a-ZrHfON (20.6 at.% Zr, 14.9 at.% Hf, 51.6 at.% O and 12.9 at.% N)
functional: r2SCAN+rVV10
remark: a learned potential made the glass
harmonic phonon specific heat at 500 K: 0.403 J g⁻¹ K⁻¹
harmonic phonon specific heat at 600 K: 0.416 J g⁻¹ K⁻¹

amorphous C58H32Si10 at 2.470 g/cm³
functional: r2SCAN+rVV10
remark: a learned potential made the glass; the glass is under strong stress
harmonic phonon specific heat at 500 K: 1.36 J g⁻¹ K⁻¹
harmonic phonon specific heat at 600 K: 1.55 J g⁻¹ K⁻¹

a-Se-S-In (27 at.% S and 6 at.% In, balance Se)
functional: r2SCAN+rVV10
remark: a learned potential made the glass
harmonic phonon specific heat at 500 K: 0.355 J g⁻¹ K⁻¹
harmonic phonon specific heat at 600 K: 0.358 J g⁻¹ K⁻¹

amorphous Hf58Si42 oxide
functional: r2SCAN+rVV10
remark: a learned potential made the glass
harmonic phonon specific heat at 100 K: 0.141 J g⁻¹ K⁻¹
harmonic phonon specific heat at 150 K: 0.211 J g⁻¹ K⁻¹
harmonic phonon specific heat at 200 K: 0.268 J g⁻¹ K⁻¹
harmonic phonon specific heat at 250 K: 0.313 J g⁻¹ K⁻¹
harmonic phonon specific heat at 300 K: 0.349 J g⁻¹ K⁻¹
harmonic phonon specific heat at 400 K: 0.398 J g⁻¹ K⁻¹

a-Zn-Si-O (cation ratio Zn:Si = 78:22)
functional: r2SCAN+rVV10
remark: a learned potential made the glass
harmonic phonon specific heat at 100 K: 0.248 J g⁻¹ K⁻¹
harmonic phonon specific heat at 150 K: 0.351 J g⁻¹ K⁻¹
harmonic phonon specific heat at 200 K: 0.430 J g⁻¹ K⁻¹
harmonic phonon specific heat at 250 K: 0.490 J g⁻¹ K⁻¹
harmonic phonon specific heat at 300 K: 0.535 J g⁻¹ K⁻¹
harmonic phonon specific heat at 400 K: 0.597 J g⁻¹ K⁻¹

Zr-Cu-Al-Ni metallic glass (30 at.% Cu, 10 at.% Al and 5 at.% Ni, balance Zr)
functional: r2SCAN
remark: a learned potential made the glass
harmonic phonon specific heat at 500 K: 0.327 J g⁻¹ K⁻¹
harmonic phonon specific heat at 600 K: 0.329 J g⁻¹ K⁻¹

a-AlBON (22.2 at.% Al, 20.5 at.% B, 43.5 at.% O and 13.7 at.% N)
functional: r2SCAN+rVV10
remark: a learned potential made the glass
harmonic phonon specific heat at 500 K: 1.11 J g⁻¹ K⁻¹
harmonic phonon specific heat at 600 K: 1.19 J g⁻¹ K⁻¹

Ti-W-Co-Mo metallic glass (18 at.% W, 15 at.% Co and 6 at.% Mo, balance Ti)
functional: r2SCAN
remark: a learned potential made the glass; some cells are partly ordered
harmonic phonon specific heat at 500 K: 0.315 J g⁻¹ K⁻¹
harmonic phonon specific heat at 600 K: 0.317 J g⁻¹ K⁻¹

amorphous Si74Sr26 oxide
functional: r2SCAN+rVV10
remark: a learned potential made the glass
harmonic phonon specific heat at 100 K: 0.254 J g⁻¹ K⁻¹
harmonic phonon specific heat at 150 K: 0.373 J g⁻¹ K⁻¹
harmonic phonon specific heat at 200 K: 0.469 J g⁻¹ K⁻¹
harmonic phonon specific heat at 250 K: 0.548 J g⁻¹ K⁻¹
harmonic phonon specific heat at 300 K: 0.613 J g⁻¹ K⁻¹
harmonic phonon specific heat at 400 K: 0.711 J g⁻¹ K⁻¹

amorphous yttrium silicon boron aluminum oxide (Y0.35Si0.3B0.2Al0.15O1.65)
functional: r2SCAN+rVV10
remark: a learned potential made the glass
harmonic phonon specific heat at 100 K: 0.231 J g⁻¹ K⁻¹
harmonic phonon specific heat at 150 K: 0.353 J g⁻¹ K⁻¹
harmonic phonon specific heat at 200 K: 0.451 J g⁻¹ K⁻¹
harmonic phonon specific heat at 250 K: 0.530 J g⁻¹ K⁻¹
harmonic phonon specific heat at 300 K: 0.594 J g⁻¹ K⁻¹
harmonic phonon specific heat at 400 K: 0.687 J g⁻¹ K⁻¹

amorphous Ta58Nb28Hf14 oxide
functional: r2SCAN+rVV10
remark: a learned potential made the glass
harmonic phonon specific heat at 100 K: 0.140 J g⁻¹ K⁻¹
harmonic phonon specific heat at 150 K: 0.206 J g⁻¹ K⁻¹
harmonic phonon specific heat at 200 K: 0.257 J g⁻¹ K⁻¹
harmonic phonon specific heat at 250 K: 0.296 J g⁻¹ K⁻¹
harmonic phonon specific heat at 300 K: 0.325 J g⁻¹ K⁻¹
harmonic phonon specific heat at 400 K: 0.364 J g⁻¹ K⁻¹

a-ITZO (Zn:Sn:In = 42:37:21)
functional: r2SCAN+rVV10
remark: a learned potential made the glass
harmonic phonon specific heat at 100 K: 0.183 J g⁻¹ K⁻¹
harmonic phonon specific heat at 150 K: 0.265 J g⁻¹ K⁻¹
harmonic phonon specific heat at 200 K: 0.327 J g⁻¹ K⁻¹
harmonic phonon specific heat at 250 K: 0.373 J g⁻¹ K⁻¹
harmonic phonon specific heat at 300 K: 0.406 J g⁻¹ K⁻¹
harmonic phonon specific heat at 400 K: 0.447 J g⁻¹ K⁻¹